Computed values

| crystal | symmetry | system | theory | remark | result |
|---|---|---|---|---|---|
| the gas-phase protolysis Rh(CH2CHCH2)3 + CH3CH2OH → Rh(CH2CHCH2)2(CH3CH2O) + CH3CHCH2 | - | - | transition-state theory with Eckart tunneling on PW6B95-D3(BJ)//ωB97X-D3(BJ) | the same calculation in ωB97M-V missed its lab check on rates | base-10 logarithm of the limiting high-pressure rate constant k∞ in cm³ molecule⁻¹ s⁻¹ at 100 °C -23.4; base-10 logarithm of the limiting high-pressure rate constant k∞ in cm³ molecule⁻¹ s⁻¹ at 200 °C -21.7; base-10 logarithm of the limiting high-pressure rate constant k∞ in cm³ molecule⁻¹ s⁻¹ at 300 °C -20.6; base-10 logarithm of the limiting high-pressure rate constant k∞ in cm³ molecule⁻¹ s⁻¹ at 400 °C -19.9 |
| amorphous Si4O5N2 network | - | reaction Si-N + H2 → Si-H + H-N of one molecule with one Si-N bond, one 1.8 Å bond picked for low TS energy and forming Si–N–Si angles of 88° and 129°, with 3 N and 1 O on the attacked Si and 3 Si on the leaving N | r2SCAN+rVV10 | this method missed its lab check on reaction energies; a learned potential made the glass | Gibbs free energy of reaction at 25 °C with each gas at 1 bar 0.53 eV; Gibbs free energy of reaction at 400 °C with each gas at 1 bar 1.03 eV; Gibbs free energy of reaction at 900 °C with each gas at 1 bar 1.71 eV |
| Cl_Si at the Σ9 (221)[1-10] STGB in fluorite-structured CoSi2 | - | Si substitutional site, 2.0 Å off the boundary plane, 1 solute/1.27 nm² | DFT-r2SCAN | not checked against measurements | segregation energy E_seg (zero: solute substituting in bulk CoSi2, negative: bound) -0.83 eV |
| (101)-oriented α-cristobalite SiO2 with 4.9 single surface silanol groups per square nanometer | - | etch step (*O)3SiF + HCl(g) + NH3(g) → (*O)2SiClF + *OH + NH3(g) (HCl breaking the Si-O back bond, with NH3 as the proton's relay), in-plane cell area of 1.63 nm² | rev-vdW-DF2//r2SCAN+rVV10 | not checked against measurements | overall reaction energy (isolated reactants to isolated products) 0.72 eV; reaction energy ΔE at the most favourable site found (isolated reactants to isolated products) 0.11 eV |
| w-aluminum nitride | - | W substitutional on Al (W(Al)), charge +2, spin 1/2, about Cs symmetry, nucleus: W with 4 N at 1.90 to 1.96 Å, part of the defect and with the most spin | DFT-HSE06 | transition-metal guests' couplings missed their lab check; the orbital term is left out, and may be large; the isotropic part lacks core polarization; in a test radical the isotropic part was over 25% off the all-electron value | axial hyperfine parameter b for ¹⁸³W (with A∥ = a + 2b) 27.1 MHz |
| ferroelectric orthorhombic (Pca2_1) Hf0.5Zr0.5O2(111) sandwiched between short-circuited Rh(111) electrodes | - | 6 cation planes thick, ordered alloy, fcc Rh strained to fit the film, abrupt single-domain model, polarization counted from cubic fluorite, with 1/2 O removed and 1/2 F added for each outermost cation at its top interface, polarized toward the top interface, at the interface that the polarization points toward | r2SCAN+rVV10 | not checked against measurements | largest outward offset of the film's O from its terminal cation layer 0.71 Å |
| Co atom inserted into amorphous Y2O3 | - | defect charge -1, EF at mid-gap, mean over cells (lowest-energy site in each) | DFT-r2SCAN | not checked against measurements; a learned potential made the glass; charge or spin leaves the guest in some cells; the glass settled further in some cells | solution energy referenced to bulk Co 3.27 eV; solution energy relative to a free Co atom -1.36 eV |
| bare Cu2O(111) | - | reaction InMe3 → InMe2* + Me* (dissociative adsorption), simulation cell of area 1.24 nm² | transition-state theory on rev-vdW-DF2//r2SCAN+rVV10 | r2SCAN+rVV10 missed its lab check on barriers; a lower path may exist; a more strongly bound state lies off this path; the gas binds more strongly elsewhere, from where a barrier would be higher; the reference surface relaxed to a lower form; the surface rearranged as it relaxed | log10 of the first-order rate constant in s⁻¹ for barrier crossing from the adsorbed state at 100 °C 8.2; log10 of the first-order rate constant in s⁻¹ for barrier crossing from the adsorbed state at 200 °C 9.1; log10 of the first-order rate constant in s⁻¹ for barrier crossing from the adsorbed state at 300 °C 9.7; log10 of the first-order rate constant in s⁻¹ for barrier crossing from the adsorbed state at 400 °C 10.1 |
| the reaction Cu(P(CH3)3)(Cp)* → Cu(P(CH3)3)* + (Cp)* on Al-terminated θ-CuAl2(001) precovered with 6.6 CH3 per nm² | - | 1.83 nm² cell | rev-vdW-DF2 | the saddle has no imaginary mode on a rigid slab; the surface itself rearranges; the layer rearranges into a higher form than its reference, and a lower one may exist | TS Cu···C distance (bond cleavage) 2.63 Å; Bader charge on the adsorbate in the transition state (net) -2.22 e; ΔE_ZPE‡ for the forward reaction -0.03 eV |
| bixbyite indium(III) oxide | - | Mg–Sn defect pair (Mg(In)–Sn(In)), charge +1, spin 1/2, on the In site with 6 O at a mean 2.18 Å and the In site with 6 O at a mean 2.19 Å, about C1 symmetry, nucleus: Mg with 6 O at 2.09 to 2.24 Å, part of the defect, 2.09 Å from the atom with the most spin | PBEsol on HSE06 geometries | the isotropic part lacks core polarization | isotropic hyperfine constant a(²⁵Mg) 3.07 MHz; anisotropic ²⁵Mg hyperfine coupling constant b (A∥ = a + 2b) -0.14 MHz |
| the reaction Ru(Me-amd)2(CO)2* → Ru(CH3NC(CH3)NCH2)(Me-amd)(CO)2* + H* on Ru(10-15) precovered with 11.8 H per nm² | - | 1.69 nm² cell, Me-amd: N,N'-dimethylacetamidinate | harmonic transition-state theory on rev-vdW-DF2 | this method missed its lab check on clean surfaces' barriers; any barrier to entering the layer is left out; may be too fast, as any rise to the separated fragments isn't counted | log10 of the reactive sticking coefficient at 300 °C, neglecting site blocking by the layer 0.0 |
| shorted thin-film capacitor of wurtzite-structured AlN(0001) with O-terminated IrO2(101) as top and bottom electrodes | - | 8 cation planes thick, rutile IrO2 strained to fit the film, single domain, polarized from bottom to top, with one N vacancy in the outermost layer at the bottom interface, one per 50 Å², neutral cell | RPBE on r2SCAN+rVV10 geometries | not checked against measurements; an electrode reconstructed | vacancy creation energy referred to N2 at 0 K, with no correction -0.41 eV |
| the gas-phase dissociative ionization e⁻ + Hf(SiCl3)(NMe2)3 → Hf(NMe2)3 + SiCl3⁺ + 2 e⁻ | - | - | r2SCAN-D4//ωB97X-D3(BJ) | not checked against measurements | thermodynamic threshold (T = 0 K) 11.31 eV |
| amorphous InGaO_x (In/Ga = 1/5) | - | Ga atom (bonded to 4 O; 2.55 Å from the defect) at interstitial H (charge +1; as a hydroxyl; nearest metals Ga at 2.4 Å, Ga at 2.5 Å, Ga at 2.6 Å, In at 2.8 Å and Ga at 2.8 Å) | HSE06 on r2SCAN geometries | such values missed their lab check; a learned potential made the glass | NQCC C_Q for Ga-71 17.2 MHz |
| clean GaAs(110) | - | band of the Ga-Cl stretch of Cl bonded to Ga (one mode per cell) at the reacting site after the step MoO2Cl2 → MoO2Cl* + Cl*, simulation cell of 1.4 nm² | r2SCAN+rVV10 | not checked against measurements; the product may have lower forms | out-of-plane IR intensity per cell 6.5 km/mol |
| the reaction CHCHCCHC* → CHCCHC* + CH* on Ir(100) | - | - | harmonic transition-state theory on rev-vdW-DF2 | this method missed its lab check on barriers | log₁₀ of the forward rate constant kf (s⁻¹) at 200 °C 0.4; log₁₀ of the forward rate constant kf (s⁻¹) at 300 °C 2.7; log₁₀ of the forward rate constant kf (s⁻¹) at 400 °C 4.2; log10(k_rev/s⁻¹) at 300 °C, per site at unit coverages -1.8 |
| amorphous Ga2O3 | - | O atom (bonded to 4 Ga; 3.76 Å from the defect) at interstitial H (charge +1; as a hydroxyl; nearest metals Ga at 2.4 Å, Ga at 2.4 Å, Ga at 2.6 Å, Ga at 2.7 Å and Ga at 3.4 Å) | LAK on r2SCAN geometries | such values missed their lab check; a learned potential made the glass; the sign means little, as η is near 1 | nuclear quadrupole coupling constant C_Q of ¹⁷O -2.51 MHz |
| hexagonal hafnium (Hf) | P63/mmc | Au diffusing by the vacancy mechanism, replacing hafnium, with a hafnium-site vacancy as its partner | PBEsol on r2SCAN geometries | the same calculation in r2SCAN missed its lab check on differences between solutes | diffusion activation energy at the equilibrium vacancy concentration 3.08 eV; activation energy of diffusion at a fixed vacancy concentration 0.73 eV |
| the reaction AlH(CH3)Cl* → Al(CH3)Cl* + H* on Al-terminated NiAl(100) | - | - | r2SCAN+rVV10//rev-vdW-DF2 | this method puts whole depositions too far uphill | surface reaction energy ΔE, each adsorbate in its own cell 0.08 eV |
| the first transition state in the aqueous cleavage of the Si-O bond of SiH3-OH by water | - | 3 further explicit waters, in pure water, associative path; at this point: Si-O forms and 2 H transfers | ωB97M-V/SMD//B3LYP-D4 | - | Wiberg bond index of the Si–O bond to the leaving group 0.49; IAO charge on the central Si atom 1.02 e; IAO-derived partial atomic charge on the O being displaced -0.92 e; bond order (Wiberg) of the nascent Si–O bond 0.47 |
| MoSi2 | I4/mmm | free-standing 2.94 nm thick (110) film, 13 atomic layers, with 5.6 N atoms/nm² adsorbed in an ordered layer on the top face | DFT-r2SCAN | this method missed its lab check on elements' work functions | electron work function W, mean of the top and bottom sides 4.50 eV |
| a-InGaZnO (In:Ga:Zn = 3:2:1) | - | Zn atom (neighbours O at 1.92, 1.97, 1.97 and 2.14 Å; nearest metal Zn at 2.98 Å), quenched structure 3, no defects | r2SCAN ΔSCF | not checked against measurements; a learned potential made the glass | Zn 2p core-level binding energy shift relative to the Zn average in the defect-free film -0.10 eV |
| zinc-blende boron nitride | - | Co substitutional on B (Co(B)), net spin moment: 2 μB for charge 0, 3 μB for charge -1 | DFT-HSE06 | - | mass-weighted displacement ΔQ between charge states 0 and -1 0.68 amu^½ Å; maximum displacement of any atom between the q = 0 and q = -1 geometries 0.10 Å |
| amorphous In-Ga oxide (In:Ga = 3:1) | - | O atom (bonded to 2 In and 2 Ga; to 3 In and 1 Ga without the defect; 2.17 Å from the defect) at an O vacancy (charge +2; the missing O was bonded to 2 In and 2 Ga; nearest metals Ga at 2.3 Å, In at 2.3 Å, Ga at 2.4 Å, In at 2.6 Å and Ga at 3.4 Å) | LAK on r2SCAN geometries | such values missed their lab check; a learned potential made the glass; includes a lasting rearrangement of the glass | nuclear quadrupole coupling constant C_Q of ¹⁷O -2.62 MHz |
| diamond-cubic germanium | Fd-3m | vacancy–F defect pair (V(Ge)–F(i)), at the measured lattice, charge -1, spin 1, about Cs symmetry, nucleus: Ge with 3 Ge at 2.47 to 2.53 Å, 3.36 Å from the atom with the most spin | r2SCAN on HSE06 geometries | the ground state is unsure; probably depends on the cell's size | spin density integrated over the atom's Voronoi cell 0.156 electrons |
| heavily sulfur-doped 3C-SiC (F-43m, doping concentration 1.5×10²¹ cm⁻³, 3.12% C-site substitution) | - | neutral dopants in a periodic supercell, undoped r2SCAN lattice parameters, without SOC | HSE06 on r2SCAN geometries | this method missed its lab check | calculated change in Eg on adding as many electrons to the undoped host in jellium -0.103 eV; electron optical effective mass (undoped host, same electron concentration, jellium background) 0.393 mₑ; unscreened plasma energy ħω_p of the undoped host at the same electron density in jellium 3.25 eV |
| amorphous In-Zn oxide (In:Zn = 1:2) | - | O vacancy with one H 3.9 Å away (charge 0; as H on metal; the missing O was bonded to 1 In and 3 Zn; the metals nearest to the vacant site are In at 1.9 Å, Zn at 1.9 Å, In at 2.4 Å, In at 2.6 Å and Zn at 3.2 Å) | DFT-r2SCAN | not checked against measurements; a learned potential made the glass; it may ionize in a larger cell; this form is never the stable one in HSE06 | square root of the second central moment of the full EPR spectrum due to In, Ga and H hyperfine interactions 184.0 mT; standard deviation of the full EPR spectrum due to In, Ga and H hyperfine splittings excluding the largest-contributing nucleus 7.5 mT; normalized participation ratio of the spin density (~160-atom cell) 0.076 |
| atomic Sb on a single SnS2 sheet (1T polytype, isolated adatom) | - | - | rev-vdW-DF2 | not checked against measurements | energy change on adsorbing an isolated atom on the surface (negative if bound) -1.519 eV |
| Si-Ge oxidation in SiH2(OH)-GeH3 (cluster model for SiGe) by peroxyethanoic acid with added HF, aqueous | - | stepwise oxidation, alternative to the lowest path found, 3 added explicit waters, 1 M preassembled etchant | LC-ωPBE-D3(BJ)/SMD//B3LYP-D4 | this method missed its lab check; ωB97M-V's barriers for Ge and SiGe are far above those from measured etch rates | Gibbs free energy of activation ΔG‡ at 25 °C for the greatest climb from the reactants or any previously reached minimum 114.6 kJ/mol |
| zinc-blende aluminum arsenide | F-43m | Al-on-As antisite defect (Al(As)), net spin moment: 1 μB for charge -1, 0 μB for charge -2 | HISS | this method missed its lab check | (1-/2-) level relative to the valence band maximum 1.85 eV; (1-/2-) level's depth below the conduction band minimum 0.53 eV |
| cubic nickel disilicide (NiSi2) | Fm-3m | Na substitutional on Si (Na(Si)), chemical potentials bounded by the elemental phases or spontaneous vacancy formation, competing compounds not considered | DFT-r2SCAN | not checked against measurements | Na impurity formation energy in the Ni-rich limit, referenced to bulk Na 0.71 eV; Na impurity formation energy in the Si-rich limit, referenced to bulk Na 0.88 eV |
| vdW heterobilayer (top layer MgBr2, bottom layer GaSe, parallel alignment, AbbA BcA stacking) | - | stacking listed bottom to top, anions in uppercase, layers strained to a common in-plane lattice constant | HSE06-D3(BJ) on r2SCAN+rVV10 geometries | not checked against measurements | change in electrostatic potential from the bottom vacuum to the top vacuum 89.8 mV |